First-principles data

Task: estimate the r²SCAN+rVV10 result for Cr(110) on TiO2-ended BaTiO3(001) (cubic perovskite structure).
Answer: separation between the metal and substrate slabs 1.63 angstrom

Task: estimate the r²SCAN+rVV10 result for the wurtzite-type AlN(11−20)/TiAl(101) interface.
Answer: separation between the metal and substrate slabs 2.16 angstrom

Task: estimate the r²SCAN+rVV10 result for the Ca-terminated orthorhombic perovskite-type CaTiO3(010)/Rh(111) interface.
Answer: separation between the metal and substrate slabs 2.34 angstrom

Q: What does r²SCAN+rVV10 give for Au(111) on Ti2N(111) (anti-rutile structure)?
A: The separation between the metal and substrate slabs is 2.31 angstrom.

Task: estimate the r²SCAN+rVV10 result for the ζ-Fe2N-type Mo2C(101)/Al3Sc(111) interface.
Answer: separation between the metal and substrate slabs 1.72 angstrom

Q: What does r²SCAN+rVV10 give for the fluorite-type CdF2(111)/Cu(111) interface?
A: The separation between the metal and substrate slabs is 2.15 angstrom.

Task: estimate the r²SCAN+rVV10 result for the rutile-type MgF2(101)/Ir(111) interface.
Answer: separation between the metal and substrate slabs 2.33 angstrom

Task: estimate the r²SCAN+rVV10 result for Cr(110) on ZrO2(110) (polar orthorhombic hafnia structure).
Answer: separation between the metal and substrate slabs 1.40 angstrom

Q: What does r²SCAN+rVV10 give for the orthorhombic perovskite-type CaTiO3(100)/In(101) interface?
A: The separation between the metal and substrate slabs is 2.37 angstrom.

Q: What does r²SCAN+rVV10 give for Sn(100) on LaScO3(001) (orthorhombic perovskite structure)?
A: The separation between the metal and substrate slabs is 2.15 angstrom.

Q: What does r²SCAN+rVV10 give for the orthorhombic perovskite-type YAlO3(100)/Cu(001) interface?
A: The separation between the metal and substrate slabs is 1.89 angstrom.

Q: What does r²SCAN+rVV10 give for the calcite-type MgCO3(10−14)/Bi(0001) interface?
A: The separation between the metal and substrate slabs is 2.80 angstrom.

Q: What does r²SCAN+rVV10 give for the wurtzite-type AlN(10−10)/Ag(001) interface?
A: The separation between the metal and substrate slabs is 2.24 angstrom.

Task: estimate the r²SCAN+rVV10 result for the rock salt-type KBr(110)/Ir(111) interface.
Answer: separation between the metal and substrate slabs 2.76 angstrom

Q: What does r²SCAN+rVV10 give for Cu(111) on Y2O3(110) (bixbyite structure)?
A: The separation between the metal and substrate slabs is 2.12 angstrom.

Task: estimate the r²SCAN+rVV10 result for the orthorhombic perovskite-type CaSnO3(001)/Ni(001) interface.
Answer: separation between the metal and substrate slabs 1.11 angstrom

Task: estimate the r²SCAN+rVV10 result for the β-NaFeO2-type LiGaO2(010)/Fe(110) interface.
Answer: separation between the metal and substrate slabs 1.38 angstrom

Task: estimate the r²SCAN+rVV10 result for the calcite-type MgCO3(10−14)/Au(111) interface.
Answer: separation between the metal and substrate slabs 2.67 angstrom

Task: estimate the r²SCAN+rVV10 result for CuPd(110) on Si3N4(0001) (β-silicon nitride structure).
Answer: separation between the metal and substrate slabs 1.45 angstrom

Task: estimate the r²SCAN+rVV10 result for the Si3N4(10−10) (β-silicon nitride type)/Pt(111) interface.
Answer: separation between the metal and substrate slabs 1.90 angstrom

Q: What does r²SCAN+rVV10 give for Bi(0001) on Ta3N5(110) (pseudobrookite structure)?
A: The separation between the metal and substrate slabs is 2.51 angstrom.

Task: estimate the r²SCAN+rVV10 result for W(110) on LaAlO3(11−20) (rhombohedral perovskite structure).
Answer: separation between the metal and substrate slabs 2.16 angstrom

Q: What does r²SCAN+rVV10 give for Au(111) on HfO2(001) (tetragonal zirconia structure)?
A: The separation between the metal and substrate slabs is 2.63 angstrom.

Q: What does r²SCAN+rVV10 give for the fluorite-type CeO2(110)/TiN(001) interface?
A: The separation between the metal and substrate slabs is 1.96 angstrom.

Task: estimate the r²SCAN+rVV10 result for the rock salt-type LiF(110)/Pd(111) interface.
Answer: separation between the metal and substrate slabs 2.46 angstrom

Q: What does r²SCAN+rVV10 give for Ga(010) on MgF2(100) (rutile structure)?
A: The separation between the metal and substrate slabs is 2.57 angstrom.

Task: estimate the r²SCAN+rVV10 result for the orthorhombic perovskite-type LaInO3(100)/Rh(001) interface.
Answer: separation between the metal and substrate slabs 1.51 angstrom

Task: estimate the r²SCAN+rVV10 result for the olivine-type BeAl2O4(100)/Cr(110) interface.
Answer: separation between the metal and substrate slabs 1.67 angstrom

Task: estimate the r²SCAN+rVV10 result for the olivine-type Mg2SiO4(100)/Cr(110) interface.
Answer: separation between the metal and substrate slabs 2.11 angstrom

Task: estimate the r²SCAN+rVV10 result for the scheelite-type BaWO4(101)/Ir(111) interface.
Answer: separation between the metal and substrate slabs 2.29 angstrom

Q: What does r²SCAN+rVV10 give for the lithium niobate-type LiNbO3(11−20)/Pt3Sn(111) interface?
A: The separation between the metal and substrate slabs is 2.06 angstrom.

Task: estimate the r²SCAN+rVV10 result for the antifluorite-type Li2O(111)/Pt(001) interface.
Answer: separation between the metal and substrate slabs 1.95 angstrom